{"compound": "beta-GeS2", "space_group": "P21/c", "system": "V on Ge's site", "method": "the study of a defect (r2SCAN+rVV10, along one configuration coordinate)", "full width at half maximum of the defect emission at 300 K [eV]": 0.34, "Huang–Rhys parameter S of the defect center": 9.4}